First-principles data

hexagonal NaBC (P-6m2) was studied in r2SCAN, where its lattice parameter a equals 2.806 Å and its cell parameter along the c axis equals 4.164 Å. Within PBEsol+DMFT, the (001) surface of TaCo2B4 (Immm) (6.2 Å film) is found to have a largest long-lived d-shell local moment in the paramagnetic state of 0.377 μ_B, a largest instantaneous d-electron local moment of 1.480 μ_B and a mass enhancement m*/m of 1.551.